Relaxed structures from a DFT study of Al substituting for Si at the coincidence interface of C54 TiSi2(001) with Ta-terminated WC-type TaN(0001)

They can include metastable forms and reference structures, such as a clean host or a free molecule. Learned potentials proposed many of the starting structures, and made any amorphous part.

A periodic cell (AlN57Si83Ta76Ti42), relaxed in r2SCAN with the first 59 atoms held:
259
Lattice="11.873 4.1324 0 2.3153 12.3972 0 0.4343 0.3208 24.1686" pbc="T T T"
Si 9.677 5.184 0.043
Si 1.862 6.778 0.019
Si 11.534 9.243 0.044
Si 6.886 9.517 0.03
Si 9.254 13.651 0
Si 4.654 2.365 0.056
Si 4.646 5.151 0.074
Si 6.914 6.719 0.055
Si 11.966 6.687 0.053
Ti 7.105 4.066 0.214
Ti 4.449 7.797 0.209
Si 2.211 9.549 0.192
Ti 6.93 12.13 0.25
Si 11.642 14.684 0.176
Ti 2.358 3.856 0.275
Ti 9.185 8.05 0.252
Ti 11.47 12.011 0.262
Ti 2.332 12.211 0.251
Si 2.337 1.17 0.476
Si 9.191 10.695 0.472
N 4.454 2.196 20.539
N 1.575 2.393 20.547
N 8.96 4.377 20.502
N 6.085 4.59 20.497
N 3.201 4.788 20.518
N 10.556 6.762 20.51
N 7.686 6.989 20.485
N 4.837 7.207 20.481
N 1.982 7.398 20.511
N 12.201 9.172 20.499
N 9.325 9.377 20.541
N 6.466 9.595 20.469
N 3.54 9.807 20.475
N 8.063 11.978 20.526
N 5.159 12.203 20.525
N 12.563 14.166 20.527
N 9.671 14.342 20.477
N 14.159 16.542 20.509
N 10.945 11.767 20.552
Ta 7.452 3.585 21.884
Ta 4.952 8.907 21.865
Ta 6.556 11.261 21.943
Ta 8.157 13.649 21.947
Ta 4.6 3.892 22.011
Ta 1.677 4.059 21.974
Ta 11.893 5.793 21.985
Ta 8.993 6.063 21.969
Ta 6.201 6.26 21.992
Ta 3.402 6.442 21.974
Ta 10.73 8.451 21.969
Ta 7.803 8.623 21.984
Ta 2.095 9.028 22.011
Ta 12.369 10.837 21.98
Ta 3.634 11.432 21.972
Ta 11.091 13.462 21.982
Ta 12.641 15.888 22.016
Ta 2.965 1.464 22.104
Ta 9.436 11.041 22.095
Si 5.025 10.939 24.163
Ti 3.358 5.928 2.219
Ti 8.18 5.93 2.207
Si 8.248 3.19 2.304
Si 5.745 4.527 2.289
Si 10.539 4.51 2.309
Si 0.973 4.56 2.297
Si 5.792 7.33 2.287
Si 10.563 7.307 2.265
Si 3.292 8.665 2.299
Ti 5.721 10.058 2.285
Si 12.856 11.479 2.324
Ti 8.127 14.207 2.308
Ti 1.025 1.829 2.398
Si 3.484 3.164 2.387
Si 8.05 8.703 2.357
Ti 10.51 10.033 2.389
Si 3.419 11.459 2.381
Si 8.097 11.48 2.419
Si 5.76 12.79 2.429
Si 10.431 12.804 2.4
Ti 12.864 14.195 2.37
Si 8.114 4.556 4.434
Ti 5.763 5.924 4.446
Ti 10.537 5.928 4.431
Si 3.413 7.3 4.433
Si 8.185 7.297 4.416
Si 5.694 8.65 4.427
Si 1.01 0.405 4.484
Ti 3.409 1.812 4.522
Si 1.063 3.227 4.507
Si 5.83 3.215 4.476
Si 3.348 4.559 4.46
Si 10.468 8.637 4.492
Ti 3.36 10.04 4.462
Ti 8.106 10.052 4.487
Ti 12.868 10.061 4.475
Si 5.763 11.413 4.486
Si 10.509 11.449 4.486
Si 8.07 12.841 4.499
Si 12.833 12.806 4.482
Ti 10.475 14.227 4.483
Si 12.881 15.59 4.479
Ti 6.933 7.978 6.537
Si 6.93 2.494 6.643
Ti 4.577 3.869 6.624
Ti 9.348 3.87 6.607
Si 2.229 5.241 6.641
Si 6.992 5.24 6.611
Si 11.754 5.293 6.582
Si 4.511 6.58 6.596
Si 9.29 6.57 6.554
Ti 2.178 7.965 6.592
Ti 11.693 8.001 6.64
Si 4.585 9.349 6.564
Si 9.338 9.371 6.579
Si 2.154 10.74 6.577
Si 11.622 10.74 6.619
Si 6.954 10.778 6.613
Ti 4.564 12.141 6.579
Ti 9.307 12.178 6.571
Si 6.968 13.55 6.636
Si 11.705 13.523 6.584
Si 2.165 2.502 6.65
Si 6.874 9.377 8.63
Si 4.571 10.714 8.643
Si 2.295 1.105 8.709
Si 6.872 6.636 8.68
Ti 9.335 7.924 8.676
Si 2.249 9.396 8.675
Al 9.233 10.74 8.743
Ti 11.73 12.157 8.707
Si 11.669 14.851 8.748
Ti 14.036 16.287 8.676
Si 4.574 2.471 8.797
Si 9.387 5.231 8.788
Si 4.62 5.272 8.768
Si 2.111 6.599 8.776
Si 11.675 6.616 8.796
Ti 4.539 7.985 8.765
Si 11.637 9.437 8.784
Ti 6.9 12.164 8.781
Si 9.369 13.487 8.762
Ti 2.178 3.872 8.863
Ti 7.002 3.872 8.851
Si 8.041 8.692 10.573
Si 3.475 11.494 10.597
Ti 1.181 1.788 10.818
Ti 8.007 6.008 10.8
Ti 5.755 10.071 10.817
Ti 13.02 14.274 10.807
Ti 3.3 5.739 10.86
Ti 10.324 9.929 10.913
Si 12.914 11.622 10.901
Si 10.455 12.618 10.877
Ti 8.267 14.41 10.861
Si 3.464 3.092 11.005
Si 8.511 3.145 11.021
Si 10.8 4.612 11.024
Si 5.747 4.657 11.012
Si 10.372 7.166 11.039
Si 5.713 7.46 11.025
Si 5.79 12.699 11.043
Si 3.417 8.575 11.058
Si 12.589 8.83 11.055
Si 8.075 11.571 11.089
Ta 7.828 8.657 13.134
Ta 3.667 11.47 13.138
Ta 2.983 1.504 13.245
Ta 6.192 6.236 13.243
Ta 12.361 10.758 13.24
Ta 11.025 13.489 13.216
Ta 7.381 3.669 13.265
Ta 4.59 3.87 13.25
Ta 1.79 4.045 13.282
Ta 11.938 5.798 13.278
Ta 9.117 6.055 13.267
Ta 10.757 8.435 13.277
Ta 4.942 8.87 13.288
Ta 2.02 9.035 13.259
Ta 9.471 11.07 13.285
Ta 6.541 11.258 13.3
Ta 12.595 15.792 13.254
Ta 3.336 6.509 13.377
Ta 8.149 13.592 13.359
N 1.586 2.395 14.738
N 8.943 4.367 14.726
N 6.071 4.596 14.747
N 10.586 6.776 14.749
N 7.714 6.986 14.689
N 12.242 9.134 14.744
N 9.332 9.374 14.695
N 6.45 9.587 14.71
N 3.546 9.812 14.708
N 10.952 11.77 14.719
N 5.155 12.204 14.708
N 12.546 14.146 14.724
N 9.661 14.378 14.734
N 14.149 16.529 14.697
N 4.469 2.197 14.751
N 3.223 4.812 14.766
N 4.852 7.203 14.76
N 1.925 7.412 14.765
N 8.056 11.952 14.772
Ta 7.829 8.647 16.141
Ta 3.666 11.473 16.143
Ta 2.967 1.463 16.177
Ta 7.467 3.643 16.166
Ta 4.586 3.858 16.184
Ta 1.712 4.07 16.184
Ta 11.961 5.813 16.17
Ta 9.084 6.039 16.161
Ta 6.212 6.261 16.166
Ta 3.328 6.473 16.192
Ta 10.706 8.427 16.172
Ta 4.944 8.869 16.162
Ta 2.056 9.084 16.168
Ta 12.319 10.82 16.176
Ta 9.441 11.032 16.177
Ta 6.553 11.253 16.172
Ta 11.05 13.426 16.165
Ta 8.167 13.643 16.188
Ta 12.657 15.822 16.16
N 4.464 2.189 17.636
N 1.588 2.403 17.634
N 8.968 4.368 17.613
N 6.086 4.586 17.619
N 3.207 4.798 17.634
N 10.582 6.761 17.621
N 7.707 6.984 17.61
N 4.829 7.199 17.616
N 1.943 7.415 17.628
N 12.203 9.152 17.628
N 9.323 9.373 17.62
N 6.446 9.59 17.607
N 3.554 9.813 17.606
N 10.938 11.761 17.626
N 8.058 11.975 17.629
N 5.165 12.2 17.62
N 12.549 14.155 17.619
N 9.67 14.367 17.621
N 14.16 16.545 17.614
Ta 4.943 8.868 19.046
Ta 2.964 1.465 19.099
Ta 7.467 3.639 19.057
Ta 4.584 3.855 19.082
Ta 1.704 4.073 19.085
Ta 11.956 5.817 19.078
Ta 9.082 6.037 19.065
Ta 6.203 6.253 19.06
Ta 3.328 6.465 19.075
Ta 10.699 8.432 19.076
Ta 7.826 8.654 19.059
Ta 2.059 9.083 19.072
Ta 12.322 10.82 19.08
Ta 9.444 11.038 19.096
Ta 6.556 11.259 19.067
Ta 3.669 11.477 19.062
Ta 11.055 13.424 19.075
Ta 8.168 13.642 19.076
Ta 12.662 15.821 19.072

A periodic cell (AlN57Si83Ta76Ti42), relaxed in r2SCAN with the first 59 atoms held:
259
Lattice="11.873 4.1324 0 2.3153 12.3972 0 0.4343 0.3208 24.1686" pbc="T T T"
Si 9.677 5.184 0.043
Si 1.862 6.778 0.019
Si 11.534 9.243 0.044
Si 6.886 9.517 0.03
Si 9.254 13.651 0
Si 4.654 2.365 0.056
Si 4.646 5.151 0.074
Si 6.914 6.719 0.055
Si 11.966 6.687 0.053
Ti 7.105 4.066 0.214
Ti 4.449 7.797 0.209
Si 2.211 9.549 0.192
Ti 6.93 12.13 0.25
Si 11.642 14.684 0.176
Ti 2.358 3.856 0.275
Ti 9.185 8.05 0.252
Ti 11.47 12.011 0.262
Ti 2.332 12.211 0.251
Si 2.337 1.17 0.476
Si 9.191 10.695 0.472
N 4.454 2.196 20.539
N 1.575 2.393 20.547
N 8.96 4.377 20.502
N 6.085 4.59 20.497
N 3.201 4.788 20.518
N 10.556 6.762 20.51
N 7.686 6.989 20.485
N 4.837 7.207 20.481
N 1.982 7.398 20.511
N 12.201 9.172 20.499
N 9.325 9.377 20.541
N 6.466 9.595 20.469
N 3.54 9.807 20.475
N 8.063 11.978 20.526
N 5.159 12.203 20.525
N 12.563 14.166 20.527
N 9.671 14.342 20.477
N 14.159 16.542 20.509
N 10.945 11.767 20.552
Ta 7.452 3.585 21.884
Ta 4.952 8.907 21.865
Ta 6.556 11.261 21.943
Ta 8.157 13.649 21.947
Ta 4.6 3.892 22.011
Ta 1.677 4.059 21.974
Ta 11.893 5.793 21.985
Ta 8.993 6.063 21.969
Ta 6.201 6.26 21.992
Ta 3.402 6.442 21.974
Ta 10.73 8.451 21.969
Ta 7.803 8.623 21.984
Ta 2.095 9.028 22.011
Ta 12.369 10.837 21.98
Ta 3.634 11.432 21.972
Ta 11.091 13.462 21.982
Ta 12.641 15.888 22.016
Ta 2.965 1.464 22.104
Ta 9.436 11.041 22.095
Si 5.025 10.939 24.163
Ti 3.362 5.928 2.218
Ti 8.184 5.932 2.208
Si 8.252 3.189 2.304
Si 5.751 4.527 2.288
Si 10.542 4.511 2.31
Si 0.977 4.559 2.293
Si 5.796 7.332 2.285
Si 10.567 7.308 2.263
Si 3.296 8.666 2.299
Ti 5.725 10.058 2.284
Si 12.86 11.482 2.323
Ti 8.133 14.205 2.31
Ti 1.028 1.829 2.394
Si 3.487 3.163 2.384
Si 8.055 8.706 2.358
Ti 10.514 10.037 2.389
Si 3.424 11.46 2.379
Si 8.102 11.481 2.42
Si 5.764 12.794 2.426
Si 10.437 12.803 2.407
Ti 12.868 14.197 2.372
Si 8.126 4.557 4.433
Ti 5.776 5.926 4.441
Ti 10.547 5.932 4.432
Si 3.426 7.3 4.431
Si 8.195 7.301 4.419
Si 5.707 8.651 4.426
Si 1.018 0.408 4.48
Ti 3.427 1.807 4.519
Si 1.079 3.225 4.496
Si 5.843 3.213 4.475
Si 3.365 4.559 4.457
Si 10.483 8.635 4.478
Ti 3.371 10.04 4.462
Ti 8.12 10.055 4.489
Ti 12.886 10.062 4.464
Si 5.771 11.419 4.476
Si 10.522 11.451 4.492
Si 8.086 12.838 4.506
Si 12.848 12.806 4.486
Ti 10.492 14.228 4.486
Si 12.892 15.591 4.479
Ti 6.951 7.985 6.543
Si 2.175 2.487 6.631
Si 6.941 2.495 6.64
Ti 4.588 3.859 6.621
Ti 9.36 3.871 6.606
Si 2.239 5.242 6.629
Si 7.005 5.243 6.606
Si 11.762 5.291 6.58
Si 4.529 6.58 6.59
Si 9.299 6.57 6.562
Ti 2.199 7.965 6.595
Ti 11.699 7.995 6.617
Si 4.601 9.348 6.565
Si 9.354 9.382 6.577
Si 2.167 10.738 6.578
Si 11.674 10.735 6.598
Si 6.921 10.77 6.587
Ti 4.569 12.132 6.572
Ti 9.32 12.156 6.604
Si 6.982 13.542 6.643
Si 11.717 13.52 6.59
Si 6.932 9.397 8.642
Si 4.597 10.712 8.645
Si 2.316 1.093 8.699
Si 6.901 6.639 8.683
Ti 9.345 7.962 8.668
Si 2.253 9.393 8.678
Si 11.678 9.418 8.736
Si 9.275 10.73 8.666
Ti 11.708 12.14 8.703
Si 11.688 14.853 8.746
Ti 14.051 16.289 8.674
Si 4.577 2.471 8.805
Ti 2.221 3.857 8.804
Ti 7.02 3.871 8.845
Si 9.405 5.239 8.78
Si 4.647 5.267 8.75
Si 2.128 6.583 8.802
Si 11.709 6.644 8.802
Ti 4.555 7.982 8.765
Ti 6.965 12.134 8.781
Si 9.393 13.526 8.772
Si 8.034 8.623 10.591
Si 3.479 11.472 10.594
Ti 1.191 1.748 10.811
Ti 8.035 5.987 10.798
Ti 10.273 9.971 10.825
Ti 5.775 10.066 10.819
Ti 13.03 14.278 10.81
Ti 3.426 5.8 10.85
Si 12.913 11.624 10.919
Si 10.464 12.637 10.88
Ti 8.252 14.391 10.862
Si 8.501 3.112 11.022
Si 3.384 3.158 11.019
Si 5.786 4.632 11.013
Si 10.779 4.625 11.016
Si 10.38 7.193 11.046
Si 5.756 7.46 11.007
Si 3.423 8.614 11.049
Al 12.617 8.827 10.989
Si 5.793 12.696 11.026
Si 8.076 11.592 11.095
Ta 7.818 8.651 13.141
Ta 3.665 11.468 13.137
Ta 2.984 1.504 13.237
Ta 4.592 3.87 13.249
Ta 6.181 6.229 13.236
Ta 12.344 10.761 13.248
Ta 11.023 13.496 13.22
Ta 7.38 3.671 13.267
Ta 1.786 4.048 13.314
Ta 11.932 5.806 13.271
Ta 9.113 6.059 13.269
Ta 10.748 8.45 13.278
Ta 4.934 8.858 13.28
Ta 2.018 9.038 13.264
Ta 9.466 11.075 13.273
Ta 6.534 11.258 13.302
Ta 12.594 15.799 13.252
Ta 3.306 6.505 13.381
Ta 8.144 13.592 13.363
N 1.584 2.395 14.74
N 8.941 4.37 14.726
N 6.067 4.596 14.748
N 10.585 6.779 14.748
N 7.707 6.986 14.69
N 9.323 9.378 14.697
N 6.441 9.586 14.708
N 3.543 9.812 14.708
N 10.943 11.774 14.722
N 5.151 12.206 14.708
N 12.542 14.15 14.726
N 9.657 14.38 14.736
N 14.147 16.533 14.694
N 4.465 2.198 14.752
N 3.219 4.808 14.774
N 4.84 7.197 14.757
N 1.916 7.416 14.773
N 12.233 9.136 14.753
N 8.053 11.953 14.771
Ta 7.824 8.648 16.14
Ta 3.663 11.474 16.142
Ta 2.964 1.463 16.176
Ta 7.465 3.644 16.167
Ta 4.583 3.858 16.186
Ta 1.706 4.071 16.191
Ta 11.958 5.814 16.169
Ta 9.081 6.041 16.161
Ta 6.207 6.261 16.164
Ta 3.323 6.473 16.194
Ta 10.701 8.429 16.173
Ta 4.939 8.869 16.16
Ta 2.053 9.085 16.17
Ta 12.313 10.822 16.18
Ta 9.436 11.034 16.177
Ta 6.549 11.253 16.172
Ta 11.046 13.428 16.166
Ta 8.164 13.644 16.189
Ta 12.655 15.824 16.16
N 4.461 2.189 17.636
N 1.586 2.403 17.635
N 8.966 4.369 17.613
N 6.084 4.586 17.619
N 3.205 4.799 17.637
N 10.58 6.761 17.621
N 7.704 6.985 17.61
N 4.826 7.199 17.616
N 1.94 7.416 17.63
N 12.199 9.153 17.631
N 9.319 9.374 17.62
N 6.443 9.59 17.607
N 3.552 9.813 17.606
N 10.934 11.762 17.628
N 8.055 11.976 17.629
N 5.162 12.201 17.62
N 12.547 14.157 17.62
N 9.668 14.368 17.622
N 14.158 16.546 17.613
Ta 4.941 8.868 19.045
Ta 2.963 1.465 19.099
Ta 7.466 3.64 19.057
Ta 4.583 3.855 19.083
Ta 1.702 4.073 19.087
Ta 11.955 5.817 19.078
Ta 9.081 6.038 19.065
Ta 6.202 6.254 19.06
Ta 3.327 6.466 19.076
Ta 10.697 8.432 19.077
Ta 7.825 8.654 19.058
Ta 2.058 9.083 19.072
Ta 12.32 10.821 19.081
Ta 9.442 11.038 19.096
Ta 6.554 11.259 19.067
Ta 3.667 11.477 19.062
Ta 11.053 13.425 19.075
Ta 8.167 13.642 19.076
Ta 12.661 15.821 19.072

A periodic cell (AlN57Si83Ta76Ti42), relaxed in r2SCAN with the first 59 atoms held:
259
Lattice="11.873 4.1324 0 2.3153 12.3972 0 0.4343 0.3208 24.1686" pbc="T T T"
Si 9.677 5.184 0.043
Si 1.862 6.778 0.019
Si 11.534 9.243 0.044
Si 6.886 9.517 0.03
Si 9.254 13.651 0
Si 4.654 2.365 0.056
Si 4.646 5.151 0.074
Si 6.914 6.719 0.055
Si 11.966 6.687 0.053
Ti 7.105 4.066 0.214
Ti 4.449 7.797 0.209
Si 2.211 9.549 0.192
Ti 6.93 12.13 0.25
Si 11.642 14.684 0.176
Ti 2.358 3.856 0.275
Ti 9.185 8.05 0.252
Ti 11.47 12.011 0.262
Ti 2.332 12.211 0.251
Si 2.337 1.17 0.476
Si 9.191 10.695 0.472
N 4.454 2.196 20.539
N 1.575 2.393 20.547
N 8.96 4.377 20.502
N 6.085 4.59 20.497
N 3.201 4.788 20.518
N 10.556 6.762 20.51
N 7.686 6.989 20.485
N 4.837 7.207 20.481
N 1.982 7.398 20.511
N 12.201 9.172 20.499
N 9.325 9.377 20.541
N 6.466 9.595 20.469
N 3.54 9.807 20.475
N 8.063 11.978 20.526
N 5.159 12.203 20.525
N 12.563 14.166 20.527
N 9.671 14.342 20.477
N 14.159 16.542 20.509
N 10.945 11.767 20.552
Ta 7.452 3.585 21.884
Ta 4.952 8.907 21.865
Ta 6.556 11.261 21.943
Ta 8.157 13.649 21.947
Ta 4.6 3.892 22.011
Ta 1.677 4.059 21.974
Ta 11.893 5.793 21.985
Ta 8.993 6.063 21.969
Ta 6.201 6.26 21.992
Ta 3.402 6.442 21.974
Ta 10.73 8.451 21.969
Ta 7.803 8.623 21.984
Ta 2.095 9.028 22.011
Ta 12.369 10.837 21.98
Ta 3.634 11.432 21.972
Ta 11.091 13.462 21.982
Ta 12.641 15.888 22.016
Ta 2.965 1.464 22.104
Ta 9.436 11.041 22.095
Si 5.025 10.939 24.163
Ti 3.36 5.908 2.216
Ti 8.181 5.917 2.196
Si 8.241 3.164 2.292
Si 0.972 4.541 2.293
Si 5.746 4.506 2.287
Si 10.539 4.49 2.298
Si 5.791 7.307 2.284
Si 10.565 7.288 2.255
Si 3.285 8.642 2.298
Ti 5.719 10.034 2.285
Si 12.856 11.456 2.319
Ti 8.126 14.184 2.304
Ti 1.023 1.81 2.394
Si 3.485 3.141 2.383
Si 8.05 8.69 2.354
Ti 10.508 10.013 2.388
Si 3.42 11.433 2.371
Si 8.092 11.457 2.417
Si 5.756 12.771 2.426
Si 10.428 12.779 2.401
Ti 12.859 14.168 2.357
Si 3.357 4.53 4.45
Si 8.125 4.531 4.391
Ti 5.769 5.898 4.444
Ti 10.545 5.899 4.414
Si 3.431 7.275 4.431
Si 8.181 7.287 4.4
Si 5.718 8.618 4.434
Si 12.913 15.551 4.436
Ti 3.42 1.779 4.523
Si 1.071 3.204 4.502
Si 5.838 3.183 4.466
Si 10.49 8.602 4.473
Ti 3.387 10.009 4.458
Ti 8.119 10.028 4.484
Ti 12.886 10.037 4.466
Si 5.788 11.39 4.482
Si 10.521 11.421 4.489
Si 3.347 12.775 4.471
Si 8.084 12.806 4.496
Si 12.852 12.776 4.473
Ti 10.497 14.201 4.47
Ti 9.359 3.797 6.509
Si 9.289 6.532 6.525
Si 2.165 10.697 6.546
Si 2.169 2.47 6.64
Ti 4.59 3.834 6.609
Si 2.249 5.209 6.625
Si 7.016 5.178 6.58
Si 11.766 5.248 6.55
Si 4.525 6.549 6.614
Ti 2.194 7.93 6.585
Ti 6.966 7.926 6.567
Ti 11.69 7.967 6.646
Si 4.622 9.295 6.56
Si 9.345 9.312 6.553
Si 6.931 10.699 6.62
Si 11.668 10.707 6.603
Ti 4.579 12.102 6.567
Ti 9.312 12.113 6.598
Si 6.981 13.49 6.639
Si 11.708 13.466 6.574
Si 9.239 14.814 6.614
Si 9.433 5.187 8.573
Si 4.667 10.657 8.625
Si 9.296 10.669 8.589
Ti 14.057 16.238 8.647
Si 2.332 1.063 8.691
Si 6.926 6.446 8.732
Si 2.087 6.58 8.747
Ti 9.335 7.859 8.656
Si 7.076 9.294 8.7
Si 2.272 9.355 8.664
Ti 11.712 12.113 8.724
Si 11.697 14.831 8.687
Si 4.544 2.435 8.757
Ti 6.953 3.789 8.765
Si 4.615 5.236 8.78
Si 11.644 6.55 8.789
Ti 4.621 7.965 8.787
Si 11.635 9.404 8.809
Ti 7.002 12.092 8.811
Si 9.396 13.476 8.811
Ti 2.138 3.832 8.85
Si 3.578 11.514 10.527
Ti 1.208 1.763 10.796
Ti 8.312 5.005 10.808
Ti 9.778 9.655 10.783
Ti 5.931 9.983 10.84
Ti 13.057 14.348 10.784
Ti 8.149 14.457 10.845
Ti 3.101 5.593 10.851
Al 7.668 7.674 10.874
Si 13.256 11.721 10.929
Si 3.453 3.049 10.998
Si 5.708 4.694 11.016
Si 10.298 7.007 11.006
Si 10.611 14.81 11.048
Si 11.031 4.525 11.111
Si 12.328 8.693 11.059
Si 3.477 9.156 11.133
Si 10.805 12.104 11.111
Si 5.758 12.643 11.063
Si 5.052 7.327 11.189
Si 8.088 11.79 11.191
Ta 3.652 11.479 13.114
Ta 2.977 1.519 13.248
Ta 4.578 3.872 13.248
Ta 1.76 4.072 13.247
Ta 6.227 6.269 13.219
Ta 12.342 10.791 13.191
Ta 7.387 3.656 13.257
Ta 11.922 5.851 13.274
Ta 9.064 6.085 13.26
Ta 3.362 6.541 13.333
Ta 10.698 8.45 13.253
Ta 7.816 8.738 13.292
Ta 4.941 8.911 13.338
Ta 2.007 9.074 13.296
Ta 9.471 11.063 13.289
Ta 6.524 11.282 13.337
Ta 11.041 13.46 13.282
Ta 12.558 15.819 13.261
Ta 8.152 13.586 13.352
N 4.464 2.204 14.744
N 1.577 2.415 14.723
N 8.931 4.397 14.721
N 6.073 4.608 14.726
N 3.212 4.83 14.735
N 10.563 6.791 14.743
N 7.698 7.007 14.724
N 1.925 7.415 14.747
N 12.224 9.15 14.711
N 9.333 9.396 14.74
N 3.533 9.835 14.722
N 10.946 11.77 14.737
N 5.138 12.222 14.718
N 12.537 14.163 14.749
N 9.657 14.385 14.745
N 14.133 16.556 14.68
N 4.845 7.216 14.76
N 6.437 9.619 14.774
N 8.053 11.968 14.787
Ta 3.654 11.491 16.145
Ta 2.959 1.479 16.175
Ta 7.46 3.655 16.166
Ta 4.58 3.871 16.173
Ta 1.705 4.083 16.166
Ta 11.953 5.828 16.165
Ta 9.075 6.052 16.166
Ta 6.203 6.269 16.166
Ta 3.322 6.48 16.181
Ta 10.703 8.439 16.172
Ta 7.822 8.661 16.178
Ta 4.933 8.88 16.183
Ta 2.049 9.091 16.178
Ta 12.317 10.826 16.166
Ta 9.438 11.046 16.195
Ta 6.544 11.271 16.194
Ta 11.046 13.437 16.183
Ta 8.162 13.656 16.194
Ta 12.651 15.837 16.163
N 4.458 2.199 17.633
N 1.583 2.415 17.628
N 8.963 4.377 17.614
N 6.081 4.593 17.616
N 3.202 4.805 17.625
N 10.579 6.77 17.62
N 7.7 6.989 17.62
N 4.823 7.203 17.618
N 1.94 7.419 17.625
N 12.201 9.16 17.622
N 9.323 9.381 17.632
N 6.44 9.601 17.625
N 3.547 9.823 17.613
N 10.938 11.766 17.632
N 8.055 11.986 17.638
N 5.156 12.213 17.624
N 12.546 14.164 17.626
N 9.665 14.377 17.626
N 14.154 16.556 17.614
Ta 2.961 1.472 19.098
Ta 7.465 3.644 19.057
Ta 4.581 3.859 19.079
Ta 1.702 4.078 19.079
Ta 11.954 5.823 19.077
Ta 9.08 6.041 19.068
Ta 6.2 6.256 19.062
Ta 3.325 6.468 19.073
Ta 10.699 8.436 19.077
Ta 7.825 8.658 19.069
Ta 4.939 8.872 19.053
Ta 2.056 9.086 19.075
Ta 12.321 10.823 19.079
Ta 9.443 11.043 19.103
Ta 6.553 11.266 19.075
Ta 3.665 11.482 19.064
Ta 11.053 13.428 19.079
Ta 8.165 13.648 19.079
Ta 12.66 15.826 19.074
